monoclinic HfO2 in P2_1/c, #14, N–Mg complex (N(O)–Mg(Hf)), charge +2, spin 1/2, on the O site with 3 Hf at a mean 2.08 Å, about C1 symmetry, nucleus: O with 1 N at 1.31 Å and 2 Hf at 2.15 to 2.44 Å, 1.31 Å from the atom with the most spin by PBEsol on HSE06 geometries => isotropic ¹⁷O hyperfine coupling a -10.1 MHz, axial ¹⁷O hyperfine coupling b (A∥ = a + 2b) -35.3 MHz, quadrupole coupling eQVzz/h of ¹⁷O -10.8 MHz, net spin on the atom (in its Voronoi cell) 0.210 electrons
InGaZnO4 in P2/m, #10, Zn–Zn complex (Zn(Ga)–Zn(Ga)), Ga and Zn ordered in rows, charge 0, spin 1, about C2h symmetry, nucleus: O with 1 Ga at 1.88 Å and 3 Zn at 1.95 to 2.20 Å, 2.8 Å from the atom with the most spin, mean of 4 alike by r²SCAN on HSE06 geometries (remark: in a test radical the isotropic part was over 25% off the all-electron value) => isotropic ¹⁷O hyperfine coupling a -0.69 MHz, axial ¹⁷O hyperfine coupling b (A∥ = a + 2b) -3.12 MHz
α-quartz SiO2 in P3_221, #154, Cr substitutional on Si, charge -2, spin 2, about C2 symmetry, nucleus: O with 2 Si at 1.59 to 1.64 Å, 4.34 Å from the atom with the most spin, mean of 2 alike by HSE => isotropic ¹⁷O hyperfine coupling a -0.60 MHz, axial ¹⁷O hyperfine coupling b (A∥ = a + 2b) -0.17 MHz, quadrupole coupling eQVzz/h of ¹⁷O -4.80 MHz, field-gradient asymmetry η 0.47, net spin on the atom (in its Voronoi cell) 0.002 electrons, net p spin on the atom (in its PAW sphere) 0.001 electrons
alpha-Al2O3, C substitutional on Al, charge +3, spin 1, about C1 symmetry, nucleus: O with 4 Al at 1.88 to 2.05 Å, 2.41 Å from the atom with the most spin by r²SCAN on HSE06 geometries (remark: in a test radical the isotropic part was over 25% off the all-electron value) => isotropic ¹⁷O hyperfine coupling a -19.1 MHz, axial ¹⁷O hyperfine coupling b (A∥ = a + 2b) -18.3 MHz
HfZrO4 in Pc, #7, vacancy–vacancy complex (Vac(O)–Vac(Hf)), polar orthorhombic phase, Hf and Zr in alternate (001) planes, charge -3, spin 1/2, on the O site with 2 Hf and 1 Zr at a mean 2.11 Å, about C1 symmetry, nucleus: O with 2 Hf at 2.05 to 2.25 Å and 2 Zr at 2.15 to 2.27 Å, 5.44 Å from the atom with the most spin by HSE => isotropic ¹⁷O hyperfine coupling a -11.9 MHz, axial ¹⁷O hyperfine coupling b (A∥ = a + 2b) -1.49 MHz, quadrupole coupling eQVzz/h of ¹⁷O -1.11 MHz, field-gradient asymmetry η 0.65, net spin on the atom (in its Voronoi cell) 0.011 electrons, net s spin on the atom (in its PAW sphere) 0.001 electrons